Iron diffusing interstitially in SiC (3C, q=0, unpaired electrons: 2) was studied in RPA+ on HSE06's orbitals (remark: this method missed its lab check), where its activation energy for 3D migration equals 2.86 eV.
Lanthanum diffusing interstitially in Si (q=+3) was studied in r²SCAN (remark: At the highest saddle the closed shell isn't the lowest electronic state; If the spin changes on the way, to 2 unpaired electrons, the barrier in r2SCAN could be as low as 0.94 eV; If the spin changes on the way, to 2 unpaired electrons, the barrier in HSE06 could be as low as 1.17 eV), where its activation energy for 3D migration equals 1.08 eV.
Within r²SCAN, the silver–vacancy pair moving on the titanium sublattice in hexagonal Ti [P6$_3$/mmc, hexagonal] (hcp) is found to have a (0 0 1) in-plane migration barrier of 0.78 eV, a highest saddle-point energy for solute jumps of 0.78 eV, an upper limit on E$_{mig}$ for 3D diffusion of 0.95 eV, a diffusion activation energy of 2.97 eV, a formation energy of a vacancy of 2.34 eV and a vacancy–solute binding energy (positive values indicate attraction) of 0.15 eV. Experimentally, Ti (β, Im-3m) has an activation energy of diffusion of 1.8647 eV (for Ag, above about 1200 C, radioactive tracer).
Within r²SCAN, chromium diffusing interstitially in orthorhombic YF$_3$ (yttrium fluoride) [Pnma, orthorhombic] (orthorhombic, q=0, unpaired electrons: 4) is found to have a migration energy along [0 1 0] of 0.32 eV and an upper limit on E$_{mig}$ for 3D diffusion of 0.89 eV.
Vacancy-mediated zinc self-diffusion in ZnO (zinc oxide) (q=-2) was studied in RPA+ on r²SCAN's orbitals (remark: not checked against measurements), where its 2NN hop barrier (d = 3.24 Å) equals 1.05 eV.
Antimony diffusing interstitially in orthorhombic Ba$_2$ZnSb$_2$ (barium zinc antimonide) [Ibam, orthorhombic] (path: the easiest) was studied in r²SCAN+rVV10 on a learned potential's paths, where its migration barrier equals 0.50 eV.
Vacancy-mediated ruthenium self-diffusion in B20 RuSi (path: the easiest) was studied in r²SCAN on a learned potential's paths, where its migration barrier equals 3.14 eV.
Al migration by the interstitial mechanism in Si3N4 (β-phase, charge +3) was studied in RPA+ on r²SCAN's orbitals (remark: this method missed its lab check), where its migration energy along the [0 0 1] direction equals 0.27 eV.